Calculated properties

An O atom (bonded to 1 In and 2 Ga; 2.69 Å from the defect) at an O vacancy holding one H (charge -1; as H on metal; the missing O was bonded to 3 Ga; nearest metals Ga at 1.6 Å, In at 2.2 Å, Ga at 2.3 Å, Ga at 2.9 Å and Ga at 3.4 Å) in non-crystalline In-Ga oxide of metal composition In:Ga = 1:2 was studied in DFT (r2SCAN) (remark: such values missed their lab check; a learned potential made the glass; metals trap two of the electrons, and in HSE06 such forms are almost never as stable as charge +1; the sign means little, as η is near 1), where its quadrupole coupling C_Q of ¹⁷O equals -5.60 MHz and its field-gradient asymmetry η equals 0.92. A v_Zr-Ta_Hf pair in ordered Hf0.5Zr0.5O2 in Pc (polar orthorhombic phase, Hf and Zr in alternate (001) planes, charge -1, atom: O with 1 O at 1.49 Å and 1 Hf at 2.12 Å, 1.7 Å from the defect) was studied in HSE06 ΔSCF on r2SCAN geometries (remark: such values missed their lab check), where its core-level O 1s binding-energy shift (relative to the same site in the perfect crystal) equals 1.39 eV and its core-level O 1s binding-energy shift (relative to the mean over O's sites in the perfect crystal) equals 1.16 eV. Within LAK on r2SCAN geometries, amorphous 2:3:1 indium-gallium-zinc oxide (no defects) (remark: such values missed their lab check, which had only other elements; a learned potential made the glass) is found to have a mean size of the quadrupole coupling C_Q of ¹¹⁵In (mean over 8 quenched samples) of 202 MHz, a mean size of the quadrupole coupling C_Q of ¹¹⁵In (lowest of 8 quenched samples) of 189 MHz, a mean size of the quadrupole coupling C_Q of ¹¹⁵In (highest of 8 quenched samples) of 218 MHz and a scatter (1σ) of the mean size of the quadrupole coupling C_Q of ¹¹⁵In (over 8 quenched samples) of 11 MHz. Within r2SCAN+rVV10, the band of the O-H stretch of weakly hydrogen-bonded OH bonded to Si (the higher in wavenumber of 2 such; 2 modes per cell) at the reacting site before the step O-H* + SiMe3(NMe2) → O-SiMe3* + HNMe2 on SiO2(101) (α-cristobalite, 4.9 single silanols/nm²) (1.6 nm² surface cell) (remark: such values missed their lab check in r2SCAN+rVV10) is found to have a harmonic wavenumber (intensity-weighted mean) of 3773 cm-1 and a harmonic wavenumber with D in place of H of 2748 cm-1. Within rev-vdW-DF2, the reaction SiH3N(CH3)2* → N(CH3)2* + SiH3* on Ni-terminated δ-Ni2Si(100) (axes b < a < c) precovered with 2.9 PF3 per nm² (supercell area of 1.05 nm²) (remark: this method missed its lab check on clean surfaces' barriers; the layer rearranges into a higher form than its reference, and a lower one may exist; an adsorbed state may be short-lived; it may split as it lands) is found to have an activation barrier from the adsorbed reactant of 0.76 eV. Within r2SCAN+rVV10, the etch step (*Si)2SiBr2 + HBr(g) → (*Si)SiBr3 + *SiH (HBr breaking the Si-Si back bond; once the site has reacted with 1 Br2) on Si(100) 2×1 with both atoms of every dimer bearing one Br (1.18 nm² supercell) (remark: this method missed its lab check on barriers; a higher saddle may lie on the way; a lower path may exist; includes the strain of a crowded layer; one ligand starts as a bridge to another atom; other bonds change too; the saddle covers only a later part of the step; the saddle covers only part of the step) is found to have a reverse barrier of 1.86 eV. Within PBEsol ΔSCF on r2SCAN+rVV10 geometries, a C atom (in C5H5Co; bonded to H, 2 C and Co; one of 5 alike) of the adsorbed product of the step O-H* + CoCp2 → O-Co(C5H5)* + CpH on hydroxylated monoclinic HfO2 (-111) facet with 2.3 terminal OH and 2.3 μ-OH groups per nm² (surface coverage 0.76 nm⁻²) (remark: not checked against measurements; the product may have lower forms; less sure, as electrons probably drifted into a level that the hole pulls down; functionals disagree widely) is found to have a core-level C 1s binding-energy shift (relative to C bonded to 4 H in gaseous CH4) of 1.62 eV. An O atom (bonded to 3 In and 1 Zn; 3.55 Å from the defect) at interstitial H (charge +1; as a hydroxyl; nearest metals Ga at 2.4 Å, Zn at 2.4 Å, Zn at 2.7 Å, In at 3.0 Å and In at 3.2 Å) in amorphous In-Ga-Zn oxide (In:Ga:Zn = 3:1:1) was studied in LAK on r2SCAN geometries (remark: such values missed their lab check; a learned potential made the glass), where its quadrupole coupling C_Q of ¹⁷O equals 3.08 MHz. interfacial Ni in the Mo(110)/N-TaN(0001) coincidence interface (N-terminated TaN, WC structure type) (solute coverage 1 atom per 1.05 nm², 15:14 coincidence cell, 0.4° rotation, TaN strained 1.4% and -0.7%) was studied in DFT (r2SCAN) (remark: not checked against measurements; an idealized interface, with no sites tried inside the TaN; the fracture surfaces are metastable), where its free-surface segregation energy from a substitutional site in bulk Mo (negative if bound) (solute on the TaN fracture surface) equals -0.83 eV. Within binary-encounter-Bethe (BEB) theory on G0W0 levels//ωB97X-D3(BJ), gaseous B(SiH3)Cl2 (name: dichloro(silyl)borane) (remark: not checked against measurements) is found to have an electron energy at the peak of the ionization cross section of 66 eV. The Mg_C defect in diamond (carbon) (M_tot = 3 μ_B at q = +1, M_tot = 2 μ_B at q = 0) was studied in hybrid DFT (HSE06) (remark: such energies were too low in their lab check), where its vertical emission energy if radiative (electron capture at charge +1) equals 3.83 eV, its vertical photoionization energy (electron release from charge 0) equals 4.12 eV, its vertical emission energy if radiative (hole capture at charge 0) equals 1.17 eV and its vertical photoionization energy (hole release from charge +1) equals 1.47 eV. Within r2SCAN-D4//ωB97X-D3(BJ), the gas-phase oxidative addition Ru(cod)(CO)2 + CH3OH → RuH(CH3O)(cod)(CO)2 (cod: 1,5-cyclooctadiene) (remark: the same calculation in ωB97M-V missed its lab check on transition metals' reaction enthalpies) is found to have a reaction enthalpy at 298 K of -36.3 kJ/mol. Within harmonic transition-state theory on RPBE//rev-vdW-DF2, the reaction Ru(CH3)Cp(CO)2* + O* → Ru(CH2)Cp(CO)2* + OH* on Ru(0001) precovered with 10.1 O per nm² (supercell area of 1.59 nm²) (remark: the barrier may be too high, as the path starts above the reactants' lowest state; may be too fast, as any rise to the separated fragments isn't counted) is found to have a log10 of the forward rate constant in s⁻¹ (200 °C, per site at unit coverages) of 10.1, a log10 of the forward rate constant in s⁻¹ (300 °C, per site at unit coverages) of 11.0 and a log10 of the forward rate constant in s⁻¹ (400 °C, per site at unit coverages) of 11.6. Within DFT (r2SCAN), a Ga atom (bonded to 4 O; 3.24 Å from the defect) at an O vacancy with one H 2.2 Å away (charge -1; as H on metal; the missing O was bonded to 2 Ga and 1 Zn; the metals nearest to the vacant site are Ga at 1.2 Å, Zn at 1.9 Å, Ga at 2.4 Å, Ga at 2.7 Å and Zn at 3.1 Å) in non-crystalline Ga-Zn oxide of metal composition Ga:Zn = 2:1 (remark: not checked against measurements; a learned potential made the glass; metals trap two of the electrons; without the cell's charged background, about 0.2 eV higher per unit of positive charge; with the core hole its sign may differ) is found to have an initial-state Ga 1s binding-energy shift (relative to its element's mean in the defect-free film) of 0.17 eV and an initial-state Ga 1s binding-energy shift (relative to the same atom without the defect) of -0.41 eV. the reaction Ir(acac)3* → Ir(acac)2* + acac* on Ir(211) precovered with 5.5 CH3 per nm² (1.82 nm² cell, acac: acetylacetonate) was studied in rev-vdW-DF2, where its Ir-O distance in the transition state (breaking bond) equals 2.42 Å, its magnitude of the transition state's imaginary frequency (rigid slab) equals 139 cm-1, its net Bader charge on the adsorbate in the transition state equals -0.75 e and its zero-point correction to the forward barrier equals -0.10 eV. A surface Si atom (bonded to 3 N, and to Br of the adsorbate; 0.2 Å above the adsorbate-free surface's top heavy atom) beside intact adsorbed HBr on bare β-Si3N4 (10-10) surface (surface coverage 0.76 nm⁻²) was studied in r2SCAN on r2SCAN+rVV10 geometries (remark: at best metastable, as a reacted form is lower), where its Bader charge of Si (ground state) equals 2.97 e and its Bader charge of Si (with the core hole, counting its charge) equals 2.81 e.